Computed values

According to G₀W₀@r²SCAN, Al4Ge3Sb4SiO24 (space group Cmm2) has a theoretical band gap by G0W0 of 4.96 eV.